DFT results

Within r2SCAN+D3(BJ), H_i^{0} in Hf4Se5Te3 in No. 6 (supercell size: 24 atoms) is found to have a theoretical widest gap near the Fermi level of 0.373 eV and a theoretical gap between filled and empty levels of 0.000 eV. V_S^{0} (site 3 of 3) in Cd6HgS3Te4 in No. 160 (pure-element reservoirs, 42-atom supercell) was studied in SG4 (remark: doubtful: it includes the strain energy of another functional's geometry), where its defect formation energy equals 2.52 eV. Cr6SnSi in No. 200 was studied in GGA-PBEsol, where its density of states within about 0.4 eV of the Fermi level equals 0.799 states/eV per atom and its energy of mixing from Cr3Si and Cr3Sn in the Pm-3n structure equals 29.19 meV/atom. P_Te (site 1 of 4) in Cd3STe2 in No. 1 (substituted fraction x = 1/8) was studied in PBEsol+D3(BJ) (remark: doubtful: it includes the strain energy of another functional's geometry), where its substitution energy equals 0.96 eV. In2TeSe in No. 166 was studied in DFT-LDA, where its density of states within about 0.2 eV of the Fermi level equals 0.489 states/eV per atom and its mean Fermi velocity equals 7.978 10⁵ m/s. Within r²SCAN, S_Se (site 2 of 4) in Hg5Zn2Se7 in No. 1 (substituted fraction x = 1/14) is found to have a lattice constant a of 6.040 Å, a lattice constant b of 7.338 Å, a lattice constant c of 9.500 Å, a mean distance from the doped site to its 4 nearest neighbours of 2.525 Å and a change in volume per atom of -0.938 %. Cd_In in Zn2InPN4 in No. 31 (substituted fraction x = 1/4) was studied in MACE-MPA-0 (machine-learned potential), where its substitution energy equals 0.88 eV. RbKC2 in No. 62 was studied in HSE, where its energy of formation equals 0.25 eV per atom. Within r²SCAN, a neutral Ti vacancy (next to 3 N) in Ti5Al2CN2 in R-3m (40-atom cell) is found to have a mean outward shift of the defect site's first shell of neighbours of 0.067 Å and a largest shift of a host atom of 0.081 Å. Within HSE, a (001) slab of K2TeSe3 in No. 14 (film 6.3 angstroms in thickness) is found to have a theoretical smallest direct gap of 2.921 eV. Within rev-vdW-DF2, V_Se^{0} (site 3 of 3) in TaWSe3Te in No. 187 (supercell size: 36 atoms) is found to have a density of states within about 0.4 eV of the Fermi level of 0.514 states/eV per atom. Within WC, Cd_Li (site 1 of 2) in Li2MgMnF6 in No. 146 (substituted fraction x = 1/8) (remark: doubtful: the moment doesn't fit the electron count, so bands are partly filled on this k-mesh) is found to have a net spin moment of the cell of 19.93 μB and a largest spin moment on one atom of 4.570 μB. A neutral Co vacancy (next to 3 Al and 9 Co) in Co5Al in P-62m (36-atom cell, Al-rich) was studied in GGA-PBEsol, where its defect formation energy equals 1.39 eV. Pd9Al2Bi in P4/mmm was studied in vdW-DF2, where its density of states within about 0.4 eV of the Fermi level equals 0.562 states/eV per atom. TiMo2Al in No. 216 was studied in PET-OMat-S (machine-learned potential), where its bulk modulus equals 174 GPa. Within HSE06+D3, a 2D sheet of Cu2SnCl6 in No. 148 (2-layer stack) is found to have a cleavage energy of 0.19 J/m². V_Ni^{0} (site 1 of 3) in Y2Ni4CuAs3 in No. 115 (pure-element reservoirs, 30-atom supercell) was studied in HSE (remark: doubtful: it includes the strain energy of another functional's geometry), where its defect formation energy equals 0.83 eV. Within HSE, a (110) slab of Al2AsBi in No. 122 (film 6.4 angstroms in thickness) is found to have an ionization potential of 5.09 eV. Zn substituting for Sn (site 1 of 2) in TiPt12Sn3 in P4/mmm (1 in 6) was studied in r²SCAN, where its density of states within about 0.4 eV of the Fermi level equals 0.412 states/eV per atom. A (110) surface slab of Ti2TaMo3 (film thickness ~9 Å) was studied in GGA-PBEsol, where its lattice constant a equals 4.448 Å, its lattice constant b equals 9.572 Å, its mean distance to the nearest neighbour equals 2.611 Å and its height between the outermost atoms equals 6.634 Å. Within HSE, In3Al2P3Sb2 in No. 160 (remark: doubtful: it includes the strain energy of another functional's geometry) is found to have an energy of formation of -0.30 eV per atom. A neutral Se-on-Te antisite in a sheet of Zr2Se3Te (36-atom cell, from the pure elements) was studied in MS-B86bl (remark: doubtful: it includes the strain energy of another functional's geometry), where its defect formation energy equals -0.66 eV. Within optPBE-vdW, a (11-20) slab of RbScHgBr6 in No. 149 (film 14.1 angstroms in thickness) is found to have an ionization potential of 7.05 eV. A (010) slab of LaAsS in No. 62 (film 3.9 angstroms in thickness) was studied in PET-OMat-S (machine-learned potential), where its surface energy equals 0.57 J/m². As_O in NaCl-type BaO (substituted fraction x = 1/16) was studied in r2SCAN+D3(BJ), where its net spin moment of the cell equals 1 μB and its largest spin moment on one atom equals 0.536 μB. V_Ta^{0} (site 2 of 2) in HfTa2NbN4 in No. 156 (supercell size: 32 atoms) was studied in HSE, where its density of states within about 0.4 eV of the Fermi level equals 0.205 states/eV per atom. Mg4ZrTiO8 in No. 2 was studied in MACE-MPA-0 (machine-learned potential), where its shear modulus (Hill average) equals 61.74 GPa, its Young's modulus (Hill average) equals 160.3 GPa, its highest zone-centre vibration of the computed cell equals 687.5 cm⁻¹, its energy of mixing from Mg2ZrO4 and Mg2TiO4 in the C2/m structure equals 9.139 meV/atom, its Poisson's ratio (Hill average) equals 0.298 and its longitudinal speed of sound in a polycrystal equals 7.963 km/s. Ru6IrAg in No. 123 was studied in HSEsol, where its density of states within about 0.4 eV of the Fermi level equals 0.890 states/eV per atom. Within HSE, a neutral As vacancy (site 5 of 6) in InAl7As8 in Pmm2 (32-atom cell) is found to have a theoretical gap between filled and empty levels of 0.000 eV and a largest spin moment on one atom of 0.054 μB. LuAg4 in No. 87 was studied in GGA-PBEsol, where its energy of formation equals -0.24 eV per atom. A (001) slab of Pt2Ni5 in No. 12 (film 5.7 angstroms in thickness) was studied in r²SCAN, where its surface energy equals 2.39 J/m². GaNbO4 in No. 12 was studied in HSE, where its theoretical widest gap near the Fermi level equals 5.213 eV and its theoretical gap between filled and empty levels equals 5.213 eV.